compound	system	theory	remark	ΔE_overall per atom removed [eV]
F-terminated α-Al2O3(0001) (15.3 F/nm²)	reaction Al* + 3 F* + 2 HI(g) → Al vacancy + AlFI2(g) + 2 HF(g) at a top Al atom (originally bonded to 3 O and 3 F), 1.37 nm² supercell	HSE06-D3(BJ)//r2SCAN+rVV10	r2SCAN+rVV10 missed its lab check on which materials etch	5.01